First-principles data

OFR2 gives Hf3FeRh2 (P4/mmm) (remark: doubtful) a total magnetic moment per atom of 0.1 μB/atom. DFT-r2SCAN gives MnRh2 (C2/m, #12) (at the lattice parameters of MnPd2) a total magnetic moment per atom of 1.3 μB/atom. PBEsol+SOC gives MnCoPtAl (F-43m, #216) a total magnetic moment per atom of 1.2 μB/atom. DFT-HSE06 gives Heusler MnIr2Al a total magnetic moment per atom of 1.1 μB/atom. DFT-HSE06 predicts that NiCd2Zn3O6 (R3) has a total magnetic moment per atom of 0.2 μB/atom. B3PW91 predicts that MnS (manganous sulfide) (Cmc21, #36) has a total magnetic moment per atom of 0.0 μB/atom. r²SCAN+rVV10 predicts that NbMoSeTe3 (P3m1) (+3% biaxial strain in the (0001) plane, other dimensions held) (remark: doubtful: two programs disagree under rVV10) has a total magnetic moment per atom of 0.1 μB/atom. DFT-PBEsol predicts that Mn2SnS4 (Cmmm) (+0.75% shear strain between [010] and [100]) has a total magnetic moment per atom of 0.0 μB/atom.